First-principles data

According to HISS, the (11-20) surface of Hf3NbN4 (R-3m) (6.3 Å film) has a calculated bandgap energy of 0.00 eV.

At the DFT-PBEsol level, the Ge(Si) defect (site 3 of 3) in La₂MnIr₃Si₄ (No. 21) (1 in 12) shows a lattice parameter along the a axis of 5.870 angstrom, a b of 5.872 angstrom, a unit-cell parameter c of 10.04 angstrom, an average distance from the dopant site to its 5 nearest neighbors of 2.506 angstrom and a relative change in volume per atom of 0.564 %.